DFT results

Within GFN1-xTB (tight binding), Ge11Si (space group Cm) is found to have an atomic volume of 24.2 A^3/atom.